Relaxed structures from a DFT study of the Mo vacancy on Mo/Si-terminated C11b MoSi2(110)

They can include metastable forms and reference structures, such as a clean host or a free molecule. Learned potentials proposed many of the starting structures, and made any amorphous part.

A slab (Mo59Si120), relaxed in r2SCAN with the first 72 atoms held:
179
Lattice="13.5734 -7.8366 0 13.5308 7.8366 0 0 0 24" pbc="T T F"
Si 11.325 -6.523 6.5
Si 13.553 -5.232 6.5
Mo 6.787 -3.918 6.5
Mo 11.304 -3.918 6.5
Mo 15.821 -3.918 6.5
Si 4.538 -2.604 6.5
Si 9.055 -2.604 6.5
Si 13.572 -2.604 6.5
Si 18.09 -2.604 6.5
Si 6.766 -1.314 6.5
Si 11.284 -1.314 6.5
Si 15.801 -1.314 6.5
Si 20.318 -1.314 6.5
Mo 0 0 6.5
Mo 4.517 0 6.5
Mo 9.035 0 6.5
Mo 13.552 0 6.5
Mo 18.069 0 6.5
Mo 22.587 0 6.5
Si 2.268 1.314 6.5
Si 6.786 1.314 6.5
Si 11.303 1.314 6.5
Si 15.82 1.314 6.5
Si 20.338 1.314 6.5
Si 4.497 2.604 6.5
Si 9.014 2.604 6.5
Si 13.532 2.604 6.5
Si 18.049 2.604 6.5
Si 22.566 2.604 6.5
Mo 6.765 3.918 6.5
Mo 11.283 3.918 6.5
Mo 15.8 3.918 6.5
Si 9.034 5.232 6.5
Si 13.551 5.232 6.5
Si 11.262 6.523 6.5
Si 15.78 6.523 6.5
Mo 12.439 -5.877 8.764
Si 10.19 -4.564 8.764
Si 14.707 -4.564 8.764
Si 7.901 -3.273 8.764
Si 12.418 -3.273 8.764
Si 16.936 -3.273 8.764
Mo 5.652 -1.959 8.764
Mo 10.169 -1.959 8.764
Mo 14.687 -1.959 8.764
Mo 19.204 -1.959 8.764
Si 3.403 -0.645 8.764
Si 7.92 -0.645 8.764
Si 12.438 -0.645 8.764
Si 16.955 -0.645 8.764
Si 21.472 -0.645 8.764
Si 1.114 0.645 8.764
Si 5.632 0.645 8.764
Si 10.149 0.645 8.764
Si 14.666 0.645 8.764
Si 19.184 0.645 8.764
Si 23.701 0.645 8.764
Mo 3.383 1.959 8.764
Mo 7.9 1.959 8.764
Mo 12.417 1.959 8.764
Mo 16.935 1.959 8.764
Mo 21.452 1.959 8.764
Si 5.651 3.273 8.764
Si 10.168 3.273 8.764
Si 14.686 3.273 8.764
Si 19.203 3.273 8.764
Si 7.88 4.564 8.764
Si 12.397 4.564 8.764
Si 16.914 4.564 8.764
Mo 10.148 5.877 8.764
Mo 14.665 5.877 8.764
Si 12.416 7.191 8.764
Mo 13.566 -7.83 11.015
Si 11.318 -6.527 11.03
Si 13.557 -5.226 11.027
Mo 6.786 -3.918 11.012
Mo 11.308 -3.927 11.024
Mo 15.82 -3.921 11.015
Si 4.528 -2.608 11.027
Si 9.047 -2.604 11.028
Si 13.565 -2.606 11.024
Si 18.087 -2.608 11.032
Si 6.772 -1.308 11.028
Si 11.286 -1.308 11.028
Si 15.809 -1.308 11.026
Si 20.327 -1.311 11.034
Mo 4.515 0.003 11.014
Mo 9.032 0.004 11.011
Mo 13.552 -0.004 11.007
Mo 18.074 -0.006 11.011
Mo 22.591 0.003 11.019
Si 2.277 1.315 11.002
Si 6.78 1.311 11.03
Si 11.297 1.31 11.03
Si 15.813 1.312 11.028
Si 20.331 1.311 11.028
Si 4.509 2.612 11.032
Si 9.022 2.609 11.035
Si 13.54 2.608 11.044
Si 18.054 2.606 11.028
Si 22.571 2.61 11.027
Mo 6.767 3.921 11.017
Mo 11.289 3.924 11.031
Mo 15.798 3.917 11.023
Si 9.029 5.228 11.04
Si 13.547 5.219 11.041
Si 11.259 6.515 11.018
Si 15.781 6.519 11.059
Si 1.156 0.663 13.192
Si 12.402 7.142 13.223
Mo 12.457 -5.902 13.305
Mo 16.95 -5.871 13.264
Si 10.184 -4.552 13.305
Si 14.702 -4.555 13.3
Si 7.892 -3.267 13.303
Si 12.408 -3.266 13.301
Si 16.931 -3.273 13.309
Mo 5.655 -1.958 13.256
Mo 14.688 -1.964 13.252
Mo 19.207 -1.961 13.275
Mo 10.158 -1.949 13.258
Mo 23.728 -1.943 13.283
Si 3.397 -0.661 13.323
Si 7.917 -0.637 13.308
Si 12.437 -0.646 13.298
Si 16.961 -0.648 13.305
Si 21.483 -0.638 13.315
Si 5.622 0.643 13.306
Si 14.666 0.644 13.297
Si 19.185 0.641 13.307
Si 10.144 0.65 13.314
Si 23.706 0.652 13.309
Mo 12.416 1.934 13.258
Mo 16.942 1.943 13.251
Mo 7.892 1.962 13.268
Mo 21.453 1.963 13.26
Si 5.652 3.274 13.315
Si 10.183 3.274 13.318
Si 19.201 3.27 13.302
Si 16.909 4.547 13.319
Si 7.885 4.565 13.319
Mo 14.688 5.909 13.259
Si 14.672 3.284 13.351
Si 12.426 4.553 13.408
Si 0.013 0.007 15.285
Mo 11.286 -3.884 15.447
Mo 13.562 -0.016 15.438
Mo 20.302 3.924 15.446
Mo 15.785 -3.933 15.452
Mo 20.341 -3.914 15.453
Si 4.566 -2.624 15.535
Si 9.053 -2.572 15.54
Si 13.576 -2.557 15.545
Si 6.727 -1.298 15.542
Si 11.254 -1.289 15.539
Si 15.797 -1.327 15.534
Si 20.321 -1.301 15.549
Mo 4.468 -0.02 15.453
Mo 9.02 0.018 15.458
Mo 18.075 -0.004 15.456
Mo 22.63 0.03 15.459
Si 11.344 1.293 15.548
Si 15.819 1.281 15.515
Si 20.358 1.314 15.539
Si 9.027 2.62 15.522
Si 18.012 2.6 15.517
Mo 11.267 3.878 15.491
Mo 15.815 3.854 15.48
Si 15.914 -6.48 15.554
Si 11.205 -6.378 15.573
Si 13.484 -5.066 15.569
Si 18.092 -2.605 15.553
Si 22.595 -2.594 15.567
Si 6.785 1.321 15.55
Si 4.494 2.603 15.574
Si 13.513 2.6 15.576
Si 22.509 2.638 15.563
Si 15.864 6.356 15.611
Si 11.211 6.399 15.655

A slab (Mo59Si120), relaxed in r2SCAN with the first 72 atoms held:
179
Lattice="13.5734 -7.8366 0 13.5308 7.8366 0 0 0 24" pbc="T T F"
Si 11.325 -6.523 6.5
Si 13.553 -5.232 6.5
Mo 6.787 -3.918 6.5
Mo 11.304 -3.918 6.5
Mo 15.821 -3.918 6.5
Si 4.538 -2.604 6.5
Si 9.055 -2.604 6.5
Si 13.572 -2.604 6.5
Si 18.09 -2.604 6.5
Si 6.766 -1.314 6.5
Si 11.284 -1.314 6.5
Si 15.801 -1.314 6.5
Si 20.318 -1.314 6.5
Mo 0 0 6.5
Mo 4.517 0 6.5
Mo 9.035 0 6.5
Mo 13.552 0 6.5
Mo 18.069 0 6.5
Mo 22.587 0 6.5
Si 2.268 1.314 6.5
Si 6.786 1.314 6.5
Si 11.303 1.314 6.5
Si 15.82 1.314 6.5
Si 20.338 1.314 6.5
Si 4.497 2.604 6.5
Si 9.014 2.604 6.5
Si 13.532 2.604 6.5
Si 18.049 2.604 6.5
Si 22.566 2.604 6.5
Mo 6.765 3.918 6.5
Mo 11.283 3.918 6.5
Mo 15.8 3.918 6.5
Si 9.034 5.232 6.5
Si 13.551 5.232 6.5
Si 11.262 6.523 6.5
Si 15.78 6.523 6.5
Mo 12.439 -5.877 8.764
Si 10.19 -4.564 8.764
Si 14.707 -4.564 8.764
Si 7.901 -3.273 8.764
Si 12.418 -3.273 8.764
Si 16.936 -3.273 8.764
Mo 5.652 -1.959 8.764
Mo 10.169 -1.959 8.764
Mo 14.687 -1.959 8.764
Mo 19.204 -1.959 8.764
Si 3.403 -0.645 8.764
Si 7.92 -0.645 8.764
Si 12.438 -0.645 8.764
Si 16.955 -0.645 8.764
Si 21.472 -0.645 8.764
Si 1.114 0.645 8.764
Si 5.632 0.645 8.764
Si 10.149 0.645 8.764
Si 14.666 0.645 8.764
Si 19.184 0.645 8.764
Si 23.701 0.645 8.764
Mo 3.383 1.959 8.764
Mo 7.9 1.959 8.764
Mo 12.417 1.959 8.764
Mo 16.935 1.959 8.764
Mo 21.452 1.959 8.764
Si 5.651 3.273 8.764
Si 10.168 3.273 8.764
Si 14.686 3.273 8.764
Si 19.203 3.273 8.764
Si 7.88 4.564 8.764
Si 12.397 4.564 8.764
Si 16.914 4.564 8.764
Mo 10.148 5.877 8.764
Mo 14.665 5.877 8.764
Si 12.416 7.191 8.764
Si 11.32 -6.523 11.03
Si 13.565 -5.22 11.044
Mo 6.787 -3.919 11.01
Mo 11.309 -3.928 11.025
Mo 15.815 -3.915 11.018
Si 4.531 -2.604 11.032
Si 9.048 -2.607 11.029
Si 13.57 -2.611 11.032
Si 18.084 -2.612 11.034
Si 6.773 -1.309 11.028
Si 11.29 -1.312 11.029
Si 15.809 -1.312 11.028
Si 20.325 -1.312 11.031
Mo 0.006 0.002 11.022
Mo 4.517 -0.008 11.018
Mo 9.034 0.003 11.012
Mo 13.552 0 11.01
Mo 18.072 -0.003 11.012
Mo 22.592 0 11.017
Si 2.283 1.321 11.005
Si 6.777 1.312 11.034
Si 11.296 1.307 11.028
Si 15.816 1.308 11.029
Si 20.329 1.31 11.028
Si 9.02 2.608 11.031
Si 13.538 2.604 11.027
Si 18.055 2.608 11.029
Si 22.57 2.609 11.027
Mo 6.77 3.92 11.015
Mo 11.286 3.922 11.017
Mo 15.795 3.926 11.025
Si 9.024 5.226 11.033
Si 13.549 5.227 11.029
Si 11.256 6.518 11.008
Si 15.797 6.526 11.044
Si 4.502 2.607 11.064
Si 1.159 0.67 13.195
Mo 3.41 1.974 13.241
Si 12.39 7.174 13.208
Mo 12.445 -5.907 13.295
Si 10.187 -4.554 13.305
Si 7.893 -3.269 13.303
Si 12.423 -3.276 13.308
Si 16.929 -3.28 13.321
Mo 5.651 -1.961 13.255
Mo 14.686 -1.961 13.255
Mo 19.217 -1.954 13.268
Mo 10.162 -1.949 13.258
Si 16.959 -0.654 13.307
Si 7.917 -0.64 13.307
Si 12.438 -0.649 13.303
Si 21.476 -0.641 13.311
Si 5.623 0.641 13.321
Si 10.143 0.646 13.308
Si 14.667 0.634 13.303
Si 19.183 0.638 13.308
Si 23.695 0.654 13.304
Mo 16.941 1.945 13.258
Mo 7.913 1.966 13.268
Mo 12.417 1.954 13.259
Mo 21.449 1.96 13.259
Si 5.65 3.271 13.327
Si 10.175 3.272 13.311
Si 14.694 3.263 13.305
Si 19.202 3.272 13.303
Si 7.882 4.564 13.314
Si 12.403 4.552 13.303
Si 16.915 4.567 13.308
Mo 10.162 5.884 13.273
Mo 14.644 5.895 13.295
Si 14.722 -4.596 13.386
Si 3.384 -0.619 13.386
Si 13.496 7.815 15.329
Mo 6.777 -3.913 15.447
Mo 11.305 -3.909 15.445
Mo 13.554 -0.014 15.447
Mo 15.81 3.911 15.445
Mo 15.798 -3.892 15.498
Si 9.065 -2.584 15.534
Si 13.558 -2.59 15.541
Si 18.097 -2.628 15.527
Si 15.787 -1.358 15.518
Si 6.723 -1.306 15.518
Si 11.257 -1.319 15.541
Mo 4.53 -0.036 15.499
Mo 9.02 0.006 15.458
Mo 18.069 -0.018 15.458
Mo 22.617 0.016 15.452
Si 6.771 1.329 15.527
Si 11.308 1.325 15.541
Si 15.845 1.309 15.534
Si 20.352 1.31 15.541
Si 4.449 2.575 15.55
Si 18.032 2.581 15.541
Mo 6.761 3.914 15.455
Mo 11.313 3.934 15.452
Si 18.075 5.21 15.541
Si 11.221 6.497 15.542
Si 11.16 -6.363 15.577
Si 20.309 -1.329 15.558
Si 13.52 2.531 15.559
Si 8.998 2.602 15.559
Si 22.498 2.628 15.558
Si 13.609 5.008 15.577
Si 9.037 5.233 15.58
Si 13.56 -5.203 15.69
Si 15.81 6.512 15.69

A slab (Mo59Si120), relaxed in r2SCAN with the first 72 atoms held:
179
Lattice="13.5734 -7.8366 0 13.5308 7.8366 0 0 0 24" pbc="T T F"
Si 11.325 -6.523 6.5
Si 13.553 -5.232 6.5
Mo 6.787 -3.918 6.5
Mo 11.304 -3.918 6.5
Mo 15.821 -3.918 6.5
Si 4.538 -2.604 6.5
Si 9.055 -2.604 6.5
Si 13.572 -2.604 6.5
Si 18.09 -2.604 6.5
Si 6.766 -1.314 6.5
Si 11.284 -1.314 6.5
Si 15.801 -1.314 6.5
Si 20.318 -1.314 6.5
Mo 0 0 6.5
Mo 4.517 0 6.5
Mo 9.035 0 6.5
Mo 13.552 0 6.5
Mo 18.069 0 6.5
Mo 22.587 0 6.5
Si 2.268 1.314 6.5
Si 6.786 1.314 6.5
Si 11.303 1.314 6.5
Si 15.82 1.314 6.5
Si 20.338 1.314 6.5
Si 4.497 2.604 6.5
Si 9.014 2.604 6.5
Si 13.532 2.604 6.5
Si 18.049 2.604 6.5
Si 22.566 2.604 6.5
Mo 6.765 3.918 6.5
Mo 11.283 3.918 6.5
Mo 15.8 3.918 6.5
Si 9.034 5.232 6.5
Si 13.551 5.232 6.5
Si 11.262 6.523 6.5
Si 15.78 6.523 6.5
Mo 12.439 -5.877 8.764
Si 10.19 -4.564 8.764
Si 14.707 -4.564 8.764
Si 7.901 -3.273 8.764
Si 12.418 -3.273 8.764
Si 16.936 -3.273 8.764
Mo 5.652 -1.959 8.764
Mo 10.169 -1.959 8.764
Mo 14.687 -1.959 8.764
Mo 19.204 -1.959 8.764
Si 3.403 -0.645 8.764
Si 7.92 -0.645 8.764
Si 12.438 -0.645 8.764
Si 16.955 -0.645 8.764
Si 21.472 -0.645 8.764
Si 1.114 0.645 8.764
Si 5.632 0.645 8.764
Si 10.149 0.645 8.764
Si 14.666 0.645 8.764
Si 19.184 0.645 8.764
Si 23.701 0.645 8.764
Mo 3.383 1.959 8.764
Mo 7.9 1.959 8.764
Mo 12.417 1.959 8.764
Mo 16.935 1.959 8.764
Mo 21.452 1.959 8.764
Si 5.651 3.273 8.764
Si 10.168 3.273 8.764
Si 14.686 3.273 8.764
Si 19.203 3.273 8.764
Si 7.88 4.564 8.764
Si 12.397 4.564 8.764
Si 16.914 4.564 8.764
Mo 10.148 5.877 8.764
Mo 14.665 5.877 8.764
Si 12.416 7.191 8.764
Si 11.321 -6.523 11.05
Si 15.843 -6.518 11.014
Si 13.554 -5.224 11.035
Si 18.077 -5.224 11.035
Mo 6.784 -3.916 11.01
Mo 11.305 -3.922 11.025
Mo 15.816 -3.918 11.019
Si 4.532 -2.609 11.027
Si 9.041 -2.603 11.027
Si 13.562 -2.601 11.025
Si 18.085 -2.606 11.031
Si 6.763 -1.309 11.03
Si 11.279 -1.306 11.025
Si 15.805 -1.304 11.023
Si 20.332 -1.309 11.036
Mo 4.515 0.009 11.012
Mo 9.019 0.009 11.009
Mo 13.547 -0.002 11.001
Mo 18.077 -0.006 11.007
Mo 27.092 0.001 11.038
Si 6.774 1.314 11.037
Si 11.278 1.308 11.008
Si 15.817 1.305 11.014
Si 20.339 1.312 11.033
Si 9.019 2.614 11.05
Si 13.541 2.603 10.996
Si 18.062 2.604 11.021
Si 22.571 2.608 11.034
Mo 6.771 3.921 11.025
Mo 11.288 3.932 11.026
Mo 15.806 3.909 10.997
Si 13.546 5.213 11.029
Si 15.794 6.524 11.011
Mo 22.608 -0.011 11.053
Si 9.045 5.229 11.07
Si 11.274 6.516 11.059
Mo 10.148 -1.936 13.249
Si 1.147 0.665 13.223
Mo 12.397 1.922 13.184
Mo 16.948 1.937 13.234
Mo 14.72 5.847 13.196
Mo 12.448 -5.856 13.322
Mo 16.937 -5.87 13.275
Si 19.209 -4.558 13.319
Si 10.174 -4.533 13.309
Si 14.691 -4.532 13.315
Si 7.876 -3.262 13.305
Si 16.92 -3.266 13.307
Si 21.446 -3.26 13.316
Si 12.405 -3.231 13.3
Mo 5.634 -1.963 13.27
Mo 19.208 -1.96 13.266
Mo 14.681 -1.936 13.254
Si 3.375 -0.676 13.3
Si 16.959 -0.651 13.295
Si 7.9 -0.642 13.314
Si 12.435 -0.629 13.302
Si 21.488 -0.625 13.338
Si 26.006 -0.625 13.335
Si 5.596 0.636 13.324
Si 10.137 0.645 13.296
Si 14.668 0.649 13.286
Si 19.192 0.642 13.302
Mo 7.888 1.968 13.299
Mo 21.447 1.976 13.265
Si 14.686 3.204 13.258
Si 10.164 3.269 13.343
Si 19.191 3.266 13.305
Si 12.405 4.45 13.321
Si 16.9 4.534 13.309
Si 23.721 0.667 13.363
Mo 10.186 5.873 13.375
Mo 13.191 5.712 15.335
Si 13.507 -7.442 15.43
Mo 11.258 -3.801 15.436
Mo 18.077 -0.021 15.434
Mo 13.549 0.132 15.435
Si 13.124 3.109 15.418
Mo 15.668 3.816 15.418
Mo 20.271 3.941 15.445
Mo 15.774 -3.885 15.454
Mo 20.31 -3.912 15.462
Si 9.004 -2.552 15.524
Si 18.072 -2.599 15.541
Si 15.774 -1.283 15.545
Si 20.291 -1.283 15.544
Si 11.239 -1.231 15.518
Mo 4.395 -0.044 15.451
Mo 9.008 0.013 15.454
Mo 22.598 0.085 15.495
Si 15.881 1.269 15.527
Si 11.298 1.439 15.493
Si 17.967 2.599 15.547
Si 18.011 5.185 15.543
Si 15.854 -6.448 15.575
Si 8.97 -5.163 15.557
Si 18.028 -5.232 15.571
Si 22.464 -2.58 15.567
Si 13.551 -2.419 15.554
Si 6.687 -1.302 15.552
Si 6.745 1.312 15.578
Si 20.319 1.347 15.555
Si 8.95 2.567 15.58
Si 15.74 6.302 15.621
Si 11.251 -6.301 15.664
Si 13.446 -4.931 15.655
Si 24.49 -1.453 15.981

A slab (Mo59Si120), relaxed in r2SCAN with the first 72 atoms held:
179
Lattice="13.5734 -7.8366 0 13.5308 7.8366 0 0 0 24" pbc="T T F"
Si 11.325 -6.523 6.5
Si 13.553 -5.232 6.5
Mo 6.787 -3.918 6.5
Mo 11.304 -3.918 6.5
Mo 15.821 -3.918 6.5
Si 4.538 -2.604 6.5
Si 9.055 -2.604 6.5
Si 13.572 -2.604 6.5
Si 18.09 -2.604 6.5
Si 6.766 -1.314 6.5
Si 11.284 -1.314 6.5
Si 15.801 -1.314 6.5
Si 20.318 -1.314 6.5
Mo 0 0 6.5
Mo 4.517 0 6.5
Mo 9.035 0 6.5
Mo 13.552 0 6.5
Mo 18.069 0 6.5
Mo 22.587 0 6.5
Si 2.268 1.314 6.5
Si 6.786 1.314 6.5
Si 11.303 1.314 6.5
Si 15.82 1.314 6.5
Si 20.338 1.314 6.5
Si 4.497 2.604 6.5
Si 9.014 2.604 6.5
Si 13.532 2.604 6.5
Si 18.049 2.604 6.5
Si 22.566 2.604 6.5
Mo 6.765 3.918 6.5
Mo 11.283 3.918 6.5
Mo 15.8 3.918 6.5
Si 9.034 5.232 6.5
Si 13.551 5.232 6.5
Si 11.262 6.523 6.5
Si 15.78 6.523 6.5
Mo 12.439 -5.877 8.764
Si 10.19 -4.564 8.764
Si 14.707 -4.564 8.764
Si 7.901 -3.273 8.764
Si 12.418 -3.273 8.764
Si 16.936 -3.273 8.764
Mo 5.652 -1.959 8.764
Mo 10.169 -1.959 8.764
Mo 14.687 -1.959 8.764
Mo 19.204 -1.959 8.764
Si 3.403 -0.645 8.764
Si 7.92 -0.645 8.764
Si 12.438 -0.645 8.764
Si 16.955 -0.645 8.764
Si 21.472 -0.645 8.764
Si 1.114 0.645 8.764
Si 5.632 0.645 8.764
Si 10.149 0.645 8.764
Si 14.666 0.645 8.764
Si 19.184 0.645 8.764
Si 23.701 0.645 8.764
Mo 3.383 1.959 8.764
Mo 7.9 1.959 8.764
Mo 12.417 1.959 8.764
Mo 16.935 1.959 8.764
Mo 21.452 1.959 8.764
Si 5.651 3.273 8.764
Si 10.168 3.273 8.764
Si 14.686 3.273 8.764
Si 19.203 3.273 8.764
Si 7.88 4.564 8.764
Si 12.397 4.564 8.764
Si 16.914 4.564 8.764
Mo 10.148 5.877 8.764
Mo 14.665 5.877 8.764
Si 12.416 7.191 8.764
Si 15.843 -6.517 11.017
Si 13.552 -5.229 11.039
Si 18.077 -5.224 11.035
Mo 6.785 -3.914 11.009
Mo 11.305 -3.924 11.027
Mo 15.816 -3.923 11.019
Si 4.535 -2.608 11.026
Si 9.043 -2.607 11.029
Si 13.564 -2.607 11.029
Si 18.083 -2.606 11.032
Si 2.273 -1.312 11.003
Si 6.768 -1.309 11.031
Si 11.281 -1.31 11.029
Si 15.806 -1.308 11.026
Si 20.329 -1.307 11.036
Mo 4.518 0.009 11.01
Mo 9.027 0.011 11.017
Mo 13.543 0.004 11.016
Mo 18.073 -0.003 11.009
Mo 22.602 -0.008 11.048
Si 6.77 1.313 11.04
Si 11.289 1.302 11.018
Si 15.818 1.305 11.018
Si 20.335 1.312 11.033
Si 8.998 2.603 11.003
Si 13.541 2.595 11.012
Si 18.061 2.606 11.022
Si 22.571 2.605 11.036
Mo 6.769 3.921 11.026
Mo 11.289 3.92 11.022
Mo 15.803 3.912 10.997
Si 13.56 5.227 10.994
Mo 13.518 7.83 11.042
Si 11.316 -6.524 11.059
Si 9.041 5.238 11.074
Si 11.267 6.526 11.055
Si 1.147 0.654 13.23
Mo 16.939 1.95 13.242
Si 10.117 3.26 13.185
Si 12.503 4.515 13.186
Mo 14.711 5.841 13.187
Mo 12.448 -5.867 13.325
Mo 16.943 -5.876 13.278
Si 10.173 -4.551 13.31
Si 19.211 -4.553 13.316
Si 14.691 -4.546 13.322
Si 7.881 -3.262 13.309
Si 16.923 -3.27 13.308
Si 21.448 -3.252 13.337
Si 12.404 -3.244 13.305
Mo 5.643 -1.957 13.264
Mo 14.686 -1.951 13.254
Mo 19.196 -1.955 13.265
Mo 10.147 -1.937 13.253
Si 3.377 -0.673 13.296
Si 7.904 -0.636 13.315
Si 12.433 -0.643 13.305
Si 16.957 -0.645 13.301
Si 21.488 -0.633 13.343
Si 5.604 0.638 13.326
Si 10.138 0.644 13.318
Si 14.666 0.644 13.291
Si 19.187 0.648 13.306
Mo 7.893 1.972 13.294
Mo 12.38 1.964 13.266
Mo 21.444 1.973 13.262
Si 14.693 3.242 13.278
Si 19.197 3.27 13.303
Si 16.911 4.548 13.302
Mo 10.169 5.852 13.339
Si 25.955 -0.627 13.363
Si 23.719 0.64 13.402
Si 11.215 3.806 15.296
Mo 13.03 5.668 15.3
Si 13.493 -7.489 15.423
Mo 11.261 -3.84 15.436
Mo 4.408 -0.04 15.444
Mo 13.552 0.046 15.432
Mo 18.064 0.007 15.442
Mo 15.718 3.881 15.43
Mo 20.276 3.934 15.45
Si 8.977 -5.153 15.549
Mo 15.788 -3.914 15.452
Mo 20.336 -3.886 15.459
Si 9.016 -2.553 15.541
Si 18.078 -2.602 15.548
Si 15.781 -1.303 15.548
Mo 9.027 0.035 15.456
Mo 22.575 0.084 15.527
Si 15.839 1.305 15.537
Si 20.356 1.333 15.529
Si 13.541 2.638 15.536
Si 17.968 2.625 15.534
Si 18.029 5.211 15.528
Si 15.643 6.388 15.547
Si 15.865 -6.467 15.566
Si 18.043 -5.23 15.585
Si 13.577 -2.505 15.562
Si 22.424 -2.408 15.615
Si 6.696 -1.303 15.558
Si 11.242 -1.305 15.555
Si 20.245 -1.274 15.564
Si 11.345 1.19 15.616
Si 6.728 1.306 15.59
Si 8.899 2.567 15.614
Si 11.238 -6.349 15.691
Si 13.45 -4.996 15.663

A slab (Mo59Si120), relaxed in r2SCAN with the first 72 atoms held:
179
Lattice="13.5734 -7.8366 0 13.5308 7.8366 0 0 0 24" pbc="T T F"
Si 11.325 -6.523 6.5
Si 13.553 -5.232 6.5
Mo 6.787 -3.918 6.5
Mo 11.304 -3.918 6.5
Mo 15.821 -3.918 6.5
Si 4.538 -2.604 6.5
Si 9.055 -2.604 6.5
Si 13.572 -2.604 6.5
Si 18.09 -2.604 6.5
Si 6.766 -1.314 6.5
Si 11.284 -1.314 6.5
Si 15.801 -1.314 6.5
Si 20.318 -1.314 6.5
Mo 0 0 6.5
Mo 4.517 0 6.5
Mo 9.035 0 6.5
Mo 13.552 0 6.5
Mo 18.069 0 6.5
Mo 22.587 0 6.5
Si 2.268 1.314 6.5
Si 6.786 1.314 6.5
Si 11.303 1.314 6.5
Si 15.82 1.314 6.5
Si 20.338 1.314 6.5
Si 4.497 2.604 6.5
Si 9.014 2.604 6.5
Si 13.532 2.604 6.5
Si 18.049 2.604 6.5
Si 22.566 2.604 6.5
Mo 6.765 3.918 6.5
Mo 11.283 3.918 6.5
Mo 15.8 3.918 6.5
Si 9.034 5.232 6.5
Si 13.551 5.232 6.5
Si 11.262 6.523 6.5
Si 15.78 6.523 6.5
Mo 12.439 -5.877 8.764
Si 10.19 -4.564 8.764
Si 14.707 -4.564 8.764
Si 7.901 -3.273 8.764
Si 12.418 -3.273 8.764
Si 16.936 -3.273 8.764
Mo 5.652 -1.959 8.764
Mo 10.169 -1.959 8.764
Mo 14.687 -1.959 8.764
Mo 19.204 -1.959 8.764
Si 3.403 -0.645 8.764
Si 7.92 -0.645 8.764
Si 12.438 -0.645 8.764
Si 16.955 -0.645 8.764
Si 21.472 -0.645 8.764
Si 1.114 0.645 8.764
Si 5.632 0.645 8.764
Si 10.149 0.645 8.764
Si 14.666 0.645 8.764
Si 19.184 0.645 8.764
Si 23.701 0.645 8.764
Mo 3.383 1.959 8.764
Mo 7.9 1.959 8.764
Mo 12.417 1.959 8.764
Mo 16.935 1.959 8.764
Mo 21.452 1.959 8.764
Si 5.651 3.273 8.764
Si 10.168 3.273 8.764
Si 14.686 3.273 8.764
Si 19.203 3.273 8.764
Si 7.88 4.564 8.764
Si 12.397 4.564 8.764
Si 16.914 4.564 8.764
Mo 10.148 5.877 8.764
Mo 14.665 5.877 8.764
Si 12.416 7.191 8.764
Si 11.323 -6.529 11.049
Si 15.844 -6.519 11.015
Si 13.556 -5.233 11.039
Si 18.077 -5.223 11.03
Mo 6.788 -3.915 11.009
Mo 11.309 -3.925 11.028
Mo 15.815 -3.92 11.017
Mo 20.336 -3.917 11.013
Si 4.529 -2.611 11.043
Si 9.047 -2.603 11.028
Si 13.566 -2.606 11.024
Si 18.084 -2.603 11.031
Si 22.599 -2.604 11.047
Si 6.769 -1.309 11.025
Si 11.285 -1.306 11.028
Si 15.807 -1.305 11.023
Si 20.325 -1.306 11.035
Mo 4.519 0.003 11.011
Mo 9.029 0.006 11.015
Mo 13.551 -0.003 11.006
Mo 18.069 0.007 11.019
Mo 22.595 0.004 11.024
Si 6.775 1.313 11.031
Si 11.296 1.309 11.028
Si 15.814 1.314 11.02
Si 20.334 1.313 11.028
Si 9.012 2.608 11.028
Si 13.547 2.604 11.046
Si 18.054 2.617 11.019
Si 22.575 2.608 11.029
Mo 11.283 3.919 11.024
Mo 15.801 3.915 11.004
Si 13.541 5.209 11.011
Si 15.805 6.515 11
Mo 13.527 7.826 11.048
Si 11.265 6.519 11.051
Si 1.15 0.666 13.235
Mo 14.689 5.861 13.206
Mo 12.452 -5.882 13.335
Mo 16.943 -5.866 13.262
Si 19.215 -4.557 13.309
Si 10.181 -4.545 13.305
Si 14.696 -4.54 13.319
Si 7.895 -3.269 13.305
Si 16.925 -3.267 13.304
Si 21.44 -3.271 13.31
Si 12.409 -3.249 13.3
Mo 5.645 -1.965 13.273
Mo 19.202 -1.959 13.265
Mo 23.701 -1.959 13.284
Mo 10.157 -1.937 13.257
Mo 14.685 -1.947 13.25
Si 3.387 -0.651 13.3
Si 7.907 -0.637 13.309
Si 12.44 -0.641 13.306
Si 16.963 -0.649 13.306
Si 21.484 -0.637 13.318
Si 5.612 0.645 13.314
Si 14.673 0.646 13.272
Si 19.195 0.637 13.31
Si 10.138 0.653 13.319
Si 23.712 0.652 13.338
Mo 12.431 1.944 13.265
Mo 7.88 1.957 13.271
Mo 16.945 1.961 13.254
Mo 21.457 1.964 13.257
Si 10.138 3.263 13.309
Si 19.213 3.268 13.276
Si 12.373 4.492 13.31
Si 14.718 3.255 13.377
Si 16.908 4.549 13.35
Si 12.397 7.177 13.358
Mo 11.266 -3.832 15.435
Mo 4.449 -0.014 15.442
Mo 13.58 0.043 15.432
Mo 11.252 3.833 15.447
Mo 20.302 3.909 15.437
Mo 13.454 5.718 15.382
Si 13.555 -7.458 15.458
Mo 15.792 -3.903 15.451
Mo 20.308 -3.905 15.451
Si 9.033 -2.563 15.542
Si 18.075 -2.602 15.54
Si 13.567 -2.489 15.54
Si 11.244 -1.259 15.543
Si 15.798 -1.301 15.543
Si 20.315 -1.302 15.535
Mo 9.005 0.012 15.452
Mo 18.067 0.01 15.456
Mo 22.625 0.032 15.471
Si 15.829 1.266 15.479
Si 18.121 2.53 15.486
Si 13.518 2.775 15.545
Si 15.92 6.168 15.538
Si 15.902 -6.469 15.565
Si 8.995 -5.188 15.55
Si 18.06 -5.236 15.554
Si 4.597 -2.614 15.551
Si 6.719 -1.298 15.56
Si 6.771 1.327 15.563
Si 11.337 1.31 15.557
Si 20.369 1.32 15.557
Si 8.976 2.596 15.573
Si 8.988 5.191 15.559
Si 11.252 -6.333 15.665
Si 13.46 -4.977 15.676
Si 11.047 6.344 15.822
